{"compound": "Ge2Sc2Se5", "space_group": "P-3m1, no. 164", "method": "DFT-HSE06", "calculated band-gap energy [eV]": 1.17}